DFT results

| Compound | Case | Functional | Average QTAIM atomic charge of Ga [e] | Average QTAIM atomic charge of Hf [e] | Average QTAIM atomic charge of Be [e] | Average QTAIM atomic charge of N [e] |
|---|---|---|---|---|---|---|
| rock-salt GaN co-doped with 4.17 at.% Be and 4.17 at.% Hf (cation basis) | stress-free, one quasi-random Ga44Be2Hf2N48 cell | r2SCAN+rVV10 | 1.75 | 2.46 | 1.73 | -1.78 |